Crystal	Symmetry	Case	Method	Remark	⟨d_NN⟩ (Ag site, 4-fold coordination) [Å]
monoclinic PdAgCsO₂	No. 12	on the lattice of CsKPdO2	DFT-PBEsol	doubtful	2.696
monoclinic AgCuY	No. 12	-	DFT-r2SCAN	-	2.765